DFT results

With r2SCAN+D3(BJ), we obtain for IrIn₂O₆ (space group P4₂/mnm) a net moment of 0.12 μB/atom.
With r2SCAN-L, we obtain for SrPdMnGe2 (space group I-4m2) a net moment of 0.65 μB/atom.
Calculations on the (001) surface of CrPdAs (space group Pnma) (11.3 Å film) with DFT-HSE06 yield a net moment of 1.12 μB/atom.
Calculations on the (0001) surface of Fe₃Ir (space group R3̄m) (3.4 Å film) with DFT-HSE06 yield a net moment of 2.50 μB/atom.